First-principles data

formula; space group; case; theory; remark; result
L12 Ni₃Fe(111) surface; -; 4.1 Å slab; LDA; doubtful: it includes the strain energy of another functional's geometry; surface formation energy 2.53 J m-2
ScZnAlO4; R3m; -; PBE; -; average electron effective mass 0.40 m₀
Ba₂Sr₂HfZr₃O₁₂; P4mm, no. 99; -; optB86b-vdW; doubtful: it includes the strain energy of another functional's geometry; E_form -3.56 eV atom⁻¹
TiTaC₂(110) surface; P4/mmm, no. 123; 8.8 Å slab; PET-MAD-S 1.6 (machine-learned potential); -; surface formation energy 1.78 J m-2